Computed values

Q: What does DFT-LDA give for substitutional tantalum on the titanium site (Ta_Ti) in TiV5W2 (No. 139) (1 out of 4) (remark: doubtful: it includes the strain energy of another functional's geometry)?
A: The substitutional energy is -0.03 eV.

Q: What does HSE give for Ti substituting for Ta in TaNi3 (Pm-3n) (1 in 8)?
A: The substitutional energy is 0.15 eV.

Task: estimate the r²SCAN result for Pb substituting for In in InS (Pnnm) (1 in 16) (remark: doubtful).
Answer: substitutional energy 1.13 eV

Q: What does TM give for Te substituting for Br (next to 2 K, 3 Rb and 1 Tl) in Rb2KTlBr4 (P2/m) (1 in 16) (remark: doubtful: it includes the strain energy of another functional's geometry)?
A: The substitutional energy is 2.99 eV.

Task: estimate the r2SCAN+SOC result for substitutional tellurium on the selenium site (Te_Se) (site 1 of 5) in Ta2W3S5Se5 (No. 8) (1 out of 15) (remark: doubtful: it includes the strain energy of another functional's geometry).
Answer: substitutional energy 0.88 eV

Task: estimate the HSE result for Ga substituting for Nb in Nb3Te (Pm-3n) (1 in 24) (remark: doubtful).
Answer: substitutional energy 1.59 eV

Q: What does MACE-MPA-0 (machine-learned potential) give for substitutional selenium on the arsenic site (Se_As) (site 5 of 6) in Ga4PAs3 (No. 6) (1 out of 12)?
A: The substitutional energy is -0.13 eV.

Q: What does r2SCAN+SOC give for substitutional silicon on the carbon site (Si_C) (next to 2 Ti and 4 Zr) in ZrTi2C3 (No. 139) (1 out of 15)?
A: The substitutional energy is 3.82 eV.

Q: What does SevenNet-l3i5 (machine-learned potential) give for Pb substituting for Sn (site 1 of 5) in Sn5Ge2Si5 (P1) (1 in 10)?
A: The substitutional energy is 0.79 eV.

Task: estimate the vdW-DF result for Cd substituting for Si in FeB-type TiSi (Pnma) (1 in 16) (remark: doubtful: it includes the strain energy of another functional's geometry).
Answer: substitutional energy 2.22 eV

Task: estimate the MACE-MPA-0 (machine-learned potential) result for substitutional carbon on the boron site (C_B) in V5BGe3 (No. 193) (1 out of 4).
Answer: substitutional energy 0.35 eV

Q: What does r2SCAN-L give for substitutional zirconium on the tantalum site (Zr_Ta) in TaW4Mo (No. 11) (1 out of 4) (remark: doubtful: it includes the strain energy of another functional's geometry)?
A: The substitutional energy is 0.60 eV.